Simulation summary

* MgO, gallium–vacancy complex (Ga_Mg–v_O), charge 0, spin 1/2, about C4v symmetry, nucleus: Mg with 5 O at 2.06 to 2.11 Å, 2.86 Å from the atom with the most spin, mean of 4 alike: HSE06 CQ(²⁵Mg) 3.97 MHz, nuclear quadrupole coupling asymmetry η 0.14, Voronoi atomic spin population ρ 0.052 electrons, s contribution to the site's PAW-sphere spin magnetisation 0.003 electrons, PAW-sphere p spin population of the atom 0.003 electrons, atomic d spin population ρd (PAW sphere) 0.001 electrons